Computed values

Q: What does HSE06 give for a slab cut parallel to the (110) plane of MgIrZn (thickness ~9 Å, In replacing the outermost Mg atoms)?
A: The D(E) averaged from about 0.2 eV below to about 0.2 eV above EF is 0.397 states/eV per atom.

Task: estimate the r2SCAN result for the (010) facet of monoclinic MoIr5 (C2/m) (d_slab = 7.7 Å).
Answer: D(E) averaged from about 0.2 eV below to about 0.2 eV above EF 1.032 states/eV per atom

Q: What does rev-vdW-DF2 give for the (010) surface of YRh2Bi2 (Pmmn) (9.5 Å film)?
A: The D(E) averaged from about 0.2 eV below to about 0.2 eV above EF is 0.587 states/eV per atom.

Q: What does r2SCAN give for the (110) facet of cubic VCrMnGe (F-43m) (d_slab = 8.1 Å) (remark: doubtful)?
A: The D(E) averaged from about 0.2 eV below to about 0.2 eV above EF is 0.524 states/eV per atom, the spin polarization around the Fermi energy is -1.63 % and the maximum local spin moment is 3.249 μ_B.

Task: estimate the HSE06 result for the (11-20) facet of rhombohedral LaAg2Zn (R-3m) (d_slab = 6.9 Å).
Answer: D(E) averaged from about 0.2 eV below to about 0.2 eV above EF 0.612 states/eV per atom

Q: What does r2SCAN give for the (11-20) facet of rhombohedral BaZnAl2 (R-3m) (d_slab = 4.3 Å)?
A: The D(E) averaged from about 0.2 eV below to about 0.2 eV above EF is 0.582 states/eV per atom.

Q: What does r2SCAN-L give for a slab cut parallel to the (010) plane of TiIr (t_film ≈ 8 Å, surface ∥ parent {110}_tet, Co replacing the outermost Ir)?
A: The D(E) averaged from about 0.2 eV below to about 0.2 eV above EF is 1.130 states/eV per atom.

Task: estimate the HSE06 result for the (101) facet of tetragonal Zr5GaSn2 (I4/mcm) (d_slab = 12.2 Å).
Answer: D(E) averaged from about 0.2 eV below to about 0.2 eV above EF 0.663 states/eV per atom